DFT results

Measurements on ZnSe (F-43m) find a surface energy of 0.6 J/m² ((110) face, fracture energy, fracture experiments). Within PBE+D3(BJ), a wurtzite ZnSe(11-20) slab (11.9 Å film) is found to have a surface energy γ of 0.56 J m⁻².
Within PET-OMAD-S (machine-learned potential), the (10-10) surface of HgZnSe2 in P63mc (7.3 Å film) is found to have a surface energy γ of 0.28 J m⁻².
Within PBEsol+D3(BJ), a zinc-blende CdSe(110) slab (8.6 Å film) (remark: doubtful: it includes the strain energy of another functional's geometry) is found to have a surface energy γ of 0.55 J m⁻².
When Ta (Im-3m) is measured, the mean surface energy is 2.5 J/m² (solid-vapor, at the melting point). Within PW91, a Ta(110) slab in Im-3m, no. 229 (7.0 Å film) (remark: doubtful: it includes the strain energy of another functional's geometry) is found to have a surface energy γ of 2.32 J m⁻².
a SnLi2N2(11-20) slab in P-3m1, no. 164 (6.5 Å film) was studied in PBEsol, where its surface energy γ equals 1.48 J m⁻².
a Ti2CaSrO6(100) slab in I-42m, no. 121 (5.5 Å film) was studied in PBEsol (remark: doubtful: it includes the strain energy of another functional's geometry), where its surface energy γ equals 1.03 J m⁻².
an α-LiIO3(10-10) slab (18.7 Å film) was studied in PBEsol, where its surface energy γ equals 0.50 J m⁻².
Within PET-OMat-S (machine-learned potential), the (100) surface of PdNiGe in P4/nmm (5.4 Å film) is found to have a surface energy γ of 1.44 J m⁻².